Calculated properties

Crystal  System  Method  Remark  +2/+1 CTL relative to the Si₀.₇₅Ge₀.₂₅ VBM [eV]  +2/0 CTL relative to the Si₀.₇₅Ge₀.₂₅ VBM [eV]  +1/0 CTL relative to the Si₀.₇₅Ge₀.₂₅ VBM [eV]
Ge dangling bond (backed by two Si and one Ge) with added OH near the interface of SiO2 on relaxed Si0.75Ge0.25(001)  z = 0.9 Å into Si₀.₇₅Ge₀.₂₅, with z = 0 at interface 1  hybrid DFT (HSE06)  one site in one model; one charge is only metastable; a lower structure may be missing; the passivant also bonds to other atoms; its rebonding leaves an atom further out short of a bond; this method missed its lab check  -0.16  -0.30  -0.44